First-principles data

compound; space group; system; method; shortest S-Cu distance [Å]; displacement of S off the lattice site [Å]
Cu; Fm-3m; pair of substitutional W and S atoms on the Cu sublattice, 2.38 Å pair in a 108-site cell, parent sites 2.53 Å apart, 4 host atoms common to both first shells; r²SCAN; 2.49; 0.09